Relaxed structures from a DFT study of a regular Al-O bond near the interface of Al2O3 on cation-terminated In0.5Ga0.5As(001)

They can include metastable forms and reference structures, such as a clean host or a free molecule. Learned potentials proposed many of the starting structures, and made any amorphous part.

A reaction's end (Al58As48FGa28H3In28O98), relaxed in r2SCAN:
264
Lattice="11.849 0 0 0 11.7451 0 0.4268 0.5867 31.418" pbc="T T T"
In 6.53 5.637 0.025
In 0.464 0.127 0.067
Ga 9.095 3.148 0.108
O 7.872 10.606 0.142
Ga 2.66 3.326 0.248
In 11.443 6.606 0.28
In 6.134 0.076 0.472
Ga 2.906 9.184 0.864
Ga 8.976 9.286 0.851
As 4.386 4.754 1.516
As 7.651 1.828 1.665
As 10.257 4.724 1.668
As 7.535 7.48 1.746
As 1.682 1.681 1.832
As 1.552 7.48 1.836
As 10.549 10.794 1.885
As 4.421 10.642 2.014
In 0.048 3.228 3.125
In 5.924 3.284 3.081
Ga 9.024 0.379 3.225
Ga 3.111 6.094 3.189
Ga 8.883 6.089 3.246
In 6 8.972 3.284
In 0.081 9.128 3.316
Ga 3.006 0.36 3.4
As 1.695 4.645 4.626
As 7.639 10.552 4.618
As 4.464 1.811 4.717
As 10.31 1.849 4.718
As 7.521 4.644 4.694
As 4.337 7.601 4.734
As 10.297 7.586 4.673
As 1.684 10.557 4.795
In 6.039 0.254 6.125
In 0.101 6.135 6.102
Ga 8.957 9.089 6.128
In 11.886 0.317 6.167
Ga 3.038 3.227 6.153
Ga 8.921 3.24 6.182
In 5.977 6.147 6.175
Ga 3.025 9.087 6.226
As 7.588 1.739 7.637
As 1.671 1.766 7.623
As 4.377 4.68 7.638
As 10.333 4.698 7.601
As 1.643 7.603 7.638
As 7.585 7.644 7.613
As 4.42 10.566 7.624
As 10.299 10.556 7.614
Ga 8.98 6.176 9.049
Ga 3.032 0.281 9.071
Ga 8.952 0.275 9.097
In 5.979 3.209 9.096
In 11.902 3.215 9.095
Ga 3.014 6.138 9.087
In 5.984 9.092 9.109
In 11.875 9.074 9.087
As 7.619 4.706 10.5
As 4.388 7.58 10.546
As 1.64 10.557 10.514
As 4.383 1.737 10.561
As 10.323 1.734 10.572
As 1.638 4.702 10.563
As 10.309 7.597 10.585
As 7.584 10.561 10.567
Ga 2.969 9.042 11.94
In 11.914 0.245 12.046
In 6.025 0.32 12.041
Ga 3.001 3.217 11.984
Ga 8.962 3.259 11.992
In 6.062 6.168 12.004
Ga 8.922 9.069 12.024
In 11.915 6.142 12.089
As 4.355 10.503 13.333
As 4.469 4.636 13.397
As 1.617 1.803 13.487
As 7.628 1.832 13.488
As 1.629 7.674 13.536
As 10.288 10.504 13.48
As 10.275 4.694 13.551
As 7.589 7.623 13.551
Ga 2.994 11.94 14.748
Ga 3.153 6.166 14.77
Ga 8.97 0.296 14.897
In 5.945 9.17 14.901
In 11.72 3.101 15.039
In 5.979 3.215 15.008
Ga 8.988 6.196 15.096
In 11.684 8.95 15.079
As 1.88 4.497 16.102
As 1.541 10.622 16.221
As 4.563 1.342 16.287
As 7.434 10.791 16.309
As 4.434 7.575 16.365
As 10.322 1.524 16.591
As 7.615 4.599 16.563
As 10.36 7.435 16.754
Ga 3.028 2.757 17.398
Ga 2.855 9.051 17.511
Ga 8.783 9.168 17.484
In 6.422 6.583 17.783
In 0.482 0.404 18.077
Ga 8.843 2.864 18.062
H 5.293 3.233 18.131
In 1.699 5.741 18.245
O 1.536 7.804 18.194
In 6.111 0.363 18.337
O 7.381 8.28 18.398
O 1.65 2.161 18.538
O 4.494 3.626 18.509
O 7.837 1.508 18.965
H 9.664 3.734 19.039
O 3.016 10.022 19.013
O 8.763 10.236 19.145
O 4.262 0.801 19.621
O 3.376 5.798 19.559
Al 0.957 8.373 19.725
O 5.801 10.409 19.728
O 0.796 4.631 19.781
Al 4.917 4.844 19.796
O 5.802 6.405 19.788
O 11.333 9.275 19.847
Al 7.252 9.389 19.786
F 6.692 4.172 19.886
O 11.723 11.72 20.008
Al 1.201 2.933 20.069
Al 4.043 10.835 20.133
Al 10.188 10.685 20.157
O 11.906 7.092 20.674
Al 8.044 1.407 20.783
Al 4.361 2.103 20.845
O 11.522 2.499 20.808
O 2.333 8.259 20.865
O 6.241 2.002 20.987
Al 3.197 6.766 21.005
O 9.64 0.517 21.125
O 2.632 2.862 21.102
O 4.726 3.945 21.328
Al 0.493 5.533 21.252
O 7.214 8.356 21.262
Al 6.214 6.876 21.432
O 8.61 3.045 21.471
Al 10.935 8.431 21.473
O 9.578 9.675 21.542
Al 11.477 0.852 21.662
Al 6.798 3.679 21.725
O 3.213 10.59 21.781
Al 10.325 3.274 21.916
O 2.166 5.65 21.98
O 7.428 11.847 21.974
O 4.559 6.96 22.073
O 10.959 4.93 22.175
O 4.325 1.069 22.335
O 6.941 5.477 22.283
O 1.29 0.906 22.43
Al 3.09 4.084 22.435
Al 2.2 9.217 22.373
O 9.861 7.435 22.511
O 0.386 9.128 22.525
Al 6.059 1.044 22.642
Al 8.465 8.624 22.575
Al 9.04 11.457 22.841
Al 2.85 11.972 22.963
O 10.904 11.477 23.082
O 11.058 2.342 23.239
O 6.602 2.731 23.289
Al 10.307 6.032 23.464
O 1.624 3.762 23.599
O 2.848 8.111 23.622
O 4.179 4.764 23.683
Al 1.09 2.068 23.81
Al 3.788 6.572 23.828
O 8.57 9.974 23.779
Al 11.885 10.288 23.848
O 8.884 1.185 23.948
O 7.572 7.681 23.856
Al 7.337 5.948 23.977
O 1.89 10.422 24.053
O 8.99 5.16 24.203
O 6.242 0.5 24.411
O 2.795 1.312 24.415
O 11.773 6.364 24.418
Al 7.383 1.842 24.569
Al 1.196 5.104 24.736
O 5.232 6.816 24.791
Al 10.345 1.689 24.894
Al 2.436 9.022 25.08
O 12.114 1.468 25.246
Al 5.064 4.711 25.238
O 6.832 4.817 25.231
Al 8.164 8.925 25.159
O 11.071 9.572 25.233
O 2.638 5.943 25.256
O 6.362 9.564 25.425
O 9.488 7.573 25.557
Al 8.565 4.158 25.711
Al 11.429 7.786 25.694
O 10.264 3.375 25.779
Al 3.721 1.501 25.912
Al 5.404 8.174 25.92
Al 6.118 11.259 25.874
O 4.649 3.069 25.969
O 7.854 2.542 26.068
O 1.274 8.336 26.186
O 3.743 8.805 26.214
O 9.771 0.506 26.28
O 1.053 4.31 26.319
O 4.605 11.837 26.552
O 8.615 9.7 26.731
Al 10.306 10.517 26.703
Al 0.767 1.068 26.855
O 4.551 5.383 26.924
Al 2.641 5.121 27.029
O 11.169 6.589 27.047
Al 11.433 3.676 27.099
Al 9.402 6.669 27.068
O 6.603 7.49 27.093
O 12.124 11.19 27.063
O 2.418 1.513 27.152
O 6.973 12.065 27.24
O 8.754 5.056 27.253
Al 8.484 1.288 27.368
Al 2.619 8.126 27.587
Al 4.88 3.688 27.737
O 11.568 2.083 27.88
O 1.939 6.479 27.977
Al 5.624 6.347 28.132
Al 7.652 8.842 28.068
O 3.125 3.834 28.224
O 10.844 9.464 28.217
Al 12.132 6.224 28.449
O 4.19 7.592 28.39
Al 5.435 12.135 28.37
O 4.933 2.119 28.477
O 8.839 2.68 28.535
O 6.299 4.628 28.471
O 8.889 7.467 28.489
O 6.087 9.719 28.476
Al 12.229 10.435 28.624
Al 8.041 4.231 28.721
O 11.762 4.515 28.691
O 1.978 9.546 28.684
Al 3.102 1.982 28.781
O 9.244 12.062 28.832
Al 10.562 1.431 29.233
O 3.733 11.925 29.165
Al 5.202 8.577 29.444
Al 10.018 8.488 29.474
O 8.464 9.511 29.545
O 11.459 7.201 29.684
O 11.76 11.79 29.721
O 6.187 7.119 29.755
Al 3.037 10.492 29.767
Al 8.078 11.17 29.796
O 6.526 12.05 29.849
O 1.73 2.154 29.931
Al 0.642 3.555 30.029
O 8.336 4.759 30.438
O 10.897 2.695 30.577
O 4.179 9.388 30.593
H 4.123 3.261 30.694
O 1.49 4.675 31.074
O 10.474 8.817 31.197
O 2.136 10.79 31.247

A reaction's end (Al58As48FGa28H3In28O98), relaxed in r2SCAN:
264
Lattice="11.849 0 0 0 11.7451 0 0.4268 0.5867 31.418" pbc="T T T"
In 6.559 5.625 0.022
In 0.496 0.107 0.069
Ga 9.124 3.134 0.109
O 7.88 10.566 0.158
Ga 2.692 3.325 0.251
In 11.46 6.59 0.288
In 6.148 0.062 0.456
Ga 2.933 9.169 0.866
Ga 8.998 9.26 0.873
As 4.392 4.775 1.511
As 7.652 1.825 1.65
As 10.258 4.724 1.673
As 1.684 1.69 1.826
As 1.554 7.488 1.842
As 7.532 7.477 1.754
As 10.556 10.798 1.882
As 4.424 10.658 2.005
In 0.049 3.236 3.126
In 5.923 3.291 3.068
Ga 9.021 0.388 3.218
Ga 3.108 6.11 3.194
Ga 8.882 6.096 3.251
In 5.999 8.99 3.28
In 0.084 9.14 3.322
Ga 3.005 0.378 3.395
As 1.673 4.677 4.626
As 7.622 10.582 4.614
As 4.447 1.843 4.711
As 10.29 1.877 4.709
As 7.504 4.664 4.687
As 4.321 7.638 4.727
As 10.282 7.612 4.671
As 1.674 10.591 4.79
In 6.018 0.29 6.122
Ga 3.016 3.268 6.145
In 11.927 6.17 6.112
Ga 8.94 9.124 6.12
In 11.871 0.355 6.157
Ga 8.901 3.273 6.178
In 5.96 6.182 6.16
Ga 3.011 9.132 6.225
As 1.636 1.822 7.612
As 7.551 1.791 7.631
As 4.342 4.74 7.621
As 10.288 4.748 7.605
As 1.614 7.666 7.63
As 7.55 7.694 7.598
As 4.388 10.624 7.63
As 10.269 10.609 7.597
Ga 8.917 0.328 9.078
Ga 2.994 0.355 9.069
In 5.936 3.274 9.081
In 11.869 3.274 9.089
Ga 2.989 6.211 9.074
Ga 8.926 6.234 9.053
In 5.957 9.143 9.103
In 11.847 9.145 9.079
As 10.261 1.806 10.549
As 1.599 4.789 10.535
As 7.524 4.796 10.508
As 4.346 7.66 10.547
As 1.584 10.654 10.512
As 4.334 1.826 10.556
As 10.265 7.676 10.561
As 7.553 10.621 10.552
Ga 2.929 9.148 11.922
In 11.845 0.344 12.046
In 5.984 0.39 12.003
Ga 2.956 3.332 11.976
Ga 8.878 3.329 11.952
Ga 8.887 9.138 12.019
In 5.972 6.246 12.061
In 11.878 6.235 12.056
As 4.304 10.619 13.317
As 1.54 1.944 13.447
As 7.549 1.913 13.463
As 4.342 4.752 13.472
As 10.2 4.786 13.458
As 1.579 7.785 13.495
As 10.234 10.587 13.489
As 7.555 7.712 13.562
Ga 2.969 0.391 14.685
Ga 8.888 0.386 14.873
Ga 2.977 6.273 14.852
In 5.893 9.278 14.878
In 5.889 3.278 15.003
In 11.666 3.285 14.981
Ga 8.971 6.244 15.066
In 11.693 9.062 15.066
As 1.542 10.791 16.145
As 4.361 1.557 16.3
As 1.459 4.912 16.256
As 4.424 7.671 16.343
As 7.363 10.894 16.326
As 10.28 1.649 16.503
As 7.628 4.605 16.488
As 10.349 7.525 16.713
Ga 2.76 3.127 17.216
Ga 2.891 9.226 17.381
Ga 8.726 9.207 17.441
In 6.399 6.538 17.675
In 0.401 0.565 17.962
O 4.12 4.319 18.023
Ga 8.848 2.9 18.052
H 4.853 3.648 18.068
O 1.503 8.195 18.131
In 6.075 0.576 18.305
O 7.361 8.23 18.326
O 1.61 2.244 18.463
In 1.058 6.207 18.504
F 5.573 2.732 18.933
O 7.953 1.499 19.005
H 9.602 3.815 19.051
O 2.845 10.173 19.083
O 8.773 10.177 19.124
O 3.082 6.261 19.535
Al 4.394 5.121 19.59
Al 1.398 9.153 19.598
O 4.447 0.726 19.731
O 5.893 6.059 19.672
Al 7.242 9.293 19.748
O 5.748 10.215 19.732
O 0.83 4.586 19.863
O 11.533 9.337 19.881
O 11.74 11.748 19.907
Al 1.234 2.901 20.058
Al 10.229 10.62 20.119
Al 4.121 10.798 20.187
O 11.964 6.972 20.54
Al 4.63 2.284 20.642
Al 8.153 1.446 20.792
O 11.572 2.445 20.845
O 4.528 4.114 21.01
O 2.331 8.501 20.967
O 9.688 0.452 21.136
O 6.464 2.325 21.136
O 2.634 2.755 21.091
Al 3.046 6.952 21.116
O 7.265 8.173 21.176
Al 0.529 5.503 21.32
Al 6.216 6.704 21.302
Al 11.094 8.338 21.368
O 9.644 9.538 21.43
Al 11.532 0.774 21.626
O 8.803 3.061 21.568
O 3.319 10.695 21.869
Al 10.502 3.254 22.005
O 4.581 6.912 21.962
O 7.452 11.939 21.962
Al 7.189 3.66 22.103
O 2.184 5.685 22.071
O 4.472 1.347 22.267
Al 3.119 4.04 22.335
O 11.044 4.901 22.292
O 6.971 5.42 22.315
O 1.322 0.856 22.428
O 9.965 7.37 22.468
Al 8.553 8.529 22.482
Al 2.225 9.341 22.535
O 0.403 9.051 22.567
Al 6.149 1.156 22.699
Al 3.016 0.486 22.771
Al 9.085 11.445 22.832
O 10.951 11.41 23.059
O 11.126 2.286 23.315
O 6.764 2.72 23.524
Al 10.311 6.029 23.533
O 1.676 3.7 23.57
O 4.275 4.663 23.594
O 2.953 8.066 23.604
O 8.624 9.929 23.684
Al 1.119 2.009 23.826
Al 3.866 6.487 23.755
O 7.669 7.667 23.824
Al 11.873 10.195 23.879
O 8.945 1.103 24.011
Al 7.246 5.997 24.058
O 8.956 5.134 24.204
O 1.839 10.268 24.154
O 2.867 1.266 24.372
O 6.261 12.183 24.42
O 11.815 6.323 24.459
Al 7.465 1.683 24.736
Al 1.255 5.058 24.694
O 5.368 6.762 24.66
Al 10.407 1.644 24.947
Al 2.466 8.891 25.104
Al 8.245 8.9 25.097
Al 5.082 4.558 25.201
O 2.731 5.866 25.194
O 12.175 1.411 25.283
O 6.838 4.769 25.271
O 11.067 9.511 25.282
O 6.41 9.498 25.384
O 9.533 7.496 25.539
Al 8.576 4.122 25.71
Al 11.469 7.724 25.722
O 10.296 3.341 25.785
Al 3.747 1.407 25.903
Al 5.461 8.098 25.857
Al 6.132 11.166 25.875
O 4.682 2.967 25.962
O 7.906 2.504 26.167
O 1.31 8.245 26.229
O 3.797 8.661 26.214
O 1.107 4.269 26.29
O 9.813 12.213 26.33
O 4.628 11.748 26.556
O 8.643 9.647 26.703
Al 10.338 10.466 26.734
Al 0.8 1.006 26.894
O 4.591 5.318 26.875
Al 2.685 5.06 27.01
O 2.458 1.449 27.148
Al 11.49 3.639 27.087
O 11.192 6.538 27.073
Al 9.43 6.614 27.067
O 6.615 7.425 27.065
O 12.155 11.131 27.093
O 7.01 12.013 27.209
O 8.778 5.005 27.262
Al 8.523 1.238 27.429
Al 2.658 8.048 27.616
Al 4.924 3.626 27.727
O 11.601 2.048 27.89
O 1.976 6.401 27.975
Al 7.663 8.795 28.04
Al 5.647 6.293 28.121
O 3.174 3.777 28.206
O 10.857 9.429 28.248
O 4.209 7.506 28.436
O 6.083 9.672 28.429
Al 5.462 12.062 28.361
O 4.978 2.055 28.467
O 6.324 4.577 28.472
Al 12.168 6.178 28.466
O 8.905 7.431 28.47
O 8.892 2.632 28.604
Al 8.073 4.188 28.732
O 11.808 4.467 28.682
O 2.007 9.485 28.699
Al 0.404 10.386 28.658
Al 3.144 1.931 28.776
O 9.274 12.014 28.866
O 3.763 11.875 29.161
Al 10.579 1.418 29.251
Al 5.231 8.53 29.439
Al 10.02 8.442 29.48
O 8.456 9.461 29.533
O 6.25 7.092 29.73
O 11.481 7.161 29.691
O 11.785 11.764 29.733
Al 3.068 10.445 29.768
Al 8.106 11.118 29.819
O 6.554 11.988 29.835
O 1.773 2.12 29.925
Al 0.683 3.52 30.029
O 8.364 4.744 30.438
O 10.94 2.673 30.595
O 4.22 9.354 30.597
H 4.161 3.248 30.707
O 1.524 4.66 31.057
O 10.474 8.785 31.2
O 2.16 10.761 31.238

A reaction's end (Al58As48FGa28H3In28O98), relaxed in r2SCAN:
264
Lattice="11.849 0 0 0 11.7451 0 0.4268 0.5867 31.418" pbc="T T T"
In 6.553 5.624 0.029
In 0.486 0.113 0.066
Ga 9.12 3.136 0.11
O 7.894 10.587 0.143
Ga 2.679 3.323 0.252
In 11.461 6.594 0.281
In 6.155 0.062 0.466
Ga 2.931 9.173 0.866
Ga 8.998 9.271 0.857
As 4.396 4.759 1.521
As 7.661 1.822 1.662
As 10.267 4.721 1.671
As 1.69 1.68 1.831
As 1.562 7.48 1.84
As 7.545 7.476 1.751
As 10.562 10.791 1.887
As 4.433 10.647 2.012
In 0.057 3.229 3.125
In 5.932 3.281 3.078
Ga 9.031 0.379 3.224
Ga 3.116 6.1 3.195
Ga 8.892 6.089 3.25
In 6.009 8.977 3.282
In 0.093 9.129 3.321
Ga 3.015 0.367 3.399
As 1.688 4.66 4.63
As 7.638 10.563 4.62
As 4.463 1.823 4.721
As 10.308 1.861 4.715
As 7.522 4.65 4.694
As 4.337 7.619 4.732
As 10.299 7.594 4.677
As 1.689 10.571 4.795
In 6.036 0.266 6.129
In 0.094 6.148 6.118
Ga 8.956 9.101 6.125
In 11.888 0.336 6.161
Ga 3.032 3.248 6.15
Ga 8.919 3.251 6.184
In 5.975 6.161 6.166
Ga 3.029 9.108 6.23
As 1.659 1.795 7.62
As 7.578 1.758 7.641
As 4.364 4.712 7.63
As 10.311 4.717 7.616
As 1.642 7.631 7.64
As 7.572 7.665 7.607
As 4.412 10.592 7.638
As 10.294 10.579 7.602
Ga 3.021 0.325 9.073
Ga 8.947 0.29 9.09
In 5.959 3.238 9.082
In 11.894 3.243 9.101
Ga 3.014 6.176 9.092
Ga 8.943 6.197 9.059
In 5.981 9.111 9.113
In 11.873 9.11 9.078
As 7.55 4.749 10.517
As 1.616 10.613 10.512
As 4.367 1.786 10.563
As 10.301 1.758 10.564
As 1.632 4.744 10.556
As 4.379 7.624 10.568
As 10.294 7.634 10.56
As 7.582 10.581 10.569
Ga 2.965 9.123 11.933
In 6.017 0.357 12.017
Ga 2.99 3.276 11.995
Ga 8.905 3.273 11.954
Ga 8.92 9.083 12.021
In 11.891 0.291 12.061
In 5.992 6.186 12.076
In 11.902 6.197 12.059
As 4.346 10.582 13.339
As 1.608 1.858 13.473
As 7.581 1.872 13.483
As 4.357 4.703 13.498
As 10.256 4.706 13.453
As 1.606 7.751 13.495
As 10.258 10.538 13.496
As 7.605 7.64 13.569
Ga 3.047 0.342 14.764
Ga 8.926 0.341 14.89
Ga 2.965 6.223 14.865
In 5.938 9.213 14.863
In 11.732 3.203 14.976
In 5.936 3.259 15.03
Ga 8.983 6.113 15.043
In 11.767 9.068 15.062
As 1.593 10.751 16.214
As 1.443 4.857 16.266
As 4.462 7.626 16.33
As 7.383 10.829 16.315
As 4.444 1.562 16.367
As 10.326 1.588 16.513
As 7.66 4.579 16.508
As 10.329 7.509 16.66
Ga 2.91 3.191 17.269
Ga 2.871 9.081 17.398
Ga 8.703 9.165 17.475
H 3.698 5.45 17.625
O 4.229 4.648 17.72
In 6.38 6.452 17.751
In 0.479 0.577 18.013
Ga 8.851 2.839 18.024
O 1.522 7.991 18.151
In 6.042 0.421 18.341
In 0.382 6.236 18.315
O 7.355 8.179 18.368
O 1.683 2.282 18.476
O 7.828 1.52 18.965
H 9.625 3.729 19.033
O 2.833 9.993 19.1
O 8.769 10.165 19.123
F 4.816 2.991 19.153
Al 4.618 4.75 19.613
O 3.349 5.937 19.613
Al 1.384 8.959 19.603
O 4.342 0.637 19.696
O 0.748 4.665 19.747
O 6.073 5.816 19.748
O 5.749 10.212 19.703
Al 7.247 9.274 19.771
O 11.55 9.36 19.877
O 11.707 11.795 19.92
Al 1.219 3.003 20.02
Al 10.231 10.654 20.121
Al 4.068 10.714 20.18
O 11.793 6.97 20.472
Al 4.44 2.134 20.731
Al 8.063 1.445 20.786
O 11.554 2.517 20.808
O 6.321 2.107 21.025
O 2.684 2.924 21.025
O 2.299 8.281 20.959
O 9.643 0.492 21.112
Al 3.149 6.781 21.051
Al 0.497 5.528 21.25
O 7.243 8.166 21.191
O 4.807 4.009 21.334
Al 6.228 6.663 21.33
Al 11.036 8.355 21.359
O 9.619 9.552 21.417
O 8.616 3.077 21.512
Al 11.503 0.856 21.626
O 3.242 10.563 21.826
Al 10.355 3.276 21.932
Al 6.736 3.66 21.947
O 2.145 5.651 22.038
O 4.607 6.924 22.017
O 7.425 11.864 21.956
O 11.005 4.904 22.233
O 4.355 1.133 22.288
O 1.328 0.906 22.392
Al 3.142 4.08 22.407
O 6.969 5.416 22.359
O 9.941 7.392 22.484
Al 8.528 8.539 22.502
Al 2.2 9.205 22.475
O 0.387 9.024 22.553
Al 6.067 1.035 22.664
Al 9.056 11.459 22.815
Al 2.906 12.013 22.901
O 10.936 11.425 23.015
O 11.077 2.296 23.232
O 6.577 2.677 23.414
Al 10.327 6.022 23.495
O 1.686 3.713 23.598
O 4.228 4.729 23.69
O 2.928 8.077 23.65
O 8.623 9.94 23.69
Al 1.113 2.036 23.799
Al 3.87 6.541 23.818
O 7.65 7.675 23.845
Al 11.863 10.216 23.829
O 8.903 1.147 23.958
Al 7.308 5.977 24.046
O 1.864 10.336 24.064
O 8.994 5.17 24.242
O 2.828 1.243 24.409
O 11.81 6.34 24.44
O 6.255 12.17 24.417
Al 7.404 1.751 24.636
Al 1.248 5.083 24.71
O 5.341 6.791 24.746
Al 10.371 1.669 24.9
Al 8.23 8.919 25.108
Al 2.463 8.973 25.105
O 12.141 1.438 25.239
Al 5.092 4.617 25.247
O 11.08 9.545 25.248
O 6.85 4.769 25.26
O 2.693 5.915 25.25
O 6.408 9.524 25.409
O 9.53 7.55 25.56
Al 8.585 4.132 25.712
Al 11.46 7.752 25.704
O 10.29 3.35 25.773
Al 3.739 1.44 25.914
Al 5.452 8.138 25.905
Al 6.136 11.198 25.891
O 4.673 3.003 25.981
O 7.89 2.508 26.097
O 1.301 8.303 26.213
O 3.785 8.744 26.225
O 1.089 4.286 26.301
O 9.799 12.23 26.285
O 4.625 11.784 26.568
O 8.64 9.683 26.706
Al 10.335 10.492 26.708
Al 0.785 1.04 26.852
O 4.585 5.341 26.911
Al 2.669 5.091 27.02
Al 11.469 3.659 27.086
Al 9.43 6.637 27.064
O 11.194 6.555 27.057
O 6.622 7.452 27.095
O 12.147 11.163 27.069
O 2.438 1.476 27.151
O 6.997 12.038 27.234
O 8.78 5.024 27.263
Al 8.513 1.258 27.385
Al 2.648 8.085 27.605
Al 4.904 3.651 27.748
O 11.591 2.064 27.874
O 1.967 6.44 27.982
Al 7.673 8.818 28.045
Al 5.646 6.314 28.137
O 3.15 3.802 28.22
O 10.863 9.445 28.226
O 4.21 7.545 28.416
O 6.097 9.692 28.45
Al 5.453 12.098 28.373
O 4.957 2.084 28.489
O 6.321 4.596 28.483
Al 12.159 6.198 28.457
O 8.911 7.448 28.476
O 8.871 2.65 28.56
Al 0.402 10.413 28.632
Al 8.067 4.204 28.729
O 11.793 4.487 28.685
O 2 9.515 28.693
Al 3.122 1.951 28.78
O 9.272 12.034 28.836
Al 10.579 1.423 29.232
O 3.75 11.897 29.168
Al 5.229 8.552 29.443
Al 10.031 8.464 29.472
O 8.472 9.486 29.533
O 11.479 7.178 29.687
O 11.782 11.776 29.723
O 6.223 7.1 29.755
Al 3.058 10.464 29.771
Al 8.104 11.144 29.799
O 6.549 12.013 29.846
O 1.756 2.136 29.934
Al 0.668 3.537 30.029
O 8.36 4.744 30.442
O 10.924 2.68 30.582
O 4.21 9.369 30.596
H 4.15 3.261 30.705
O 1.509 4.666 31.071
O 10.484 8.799 31.195
O 2.156 10.771 31.248
